According to r²SCAN, rutile SnO2 [P42/mnm] has an energy to give off O2 of 5.61 eV per molecule and a mass that the first step gives off as O2 of 21.2 %.

At the r²SCAN level, orthorhombic potassium cuprate(III) [Cmcm, No. 63] shows an energy to give off O2 of 2.72 eV per molecule and a mass that the first step gives off as O2 of 4.8 %.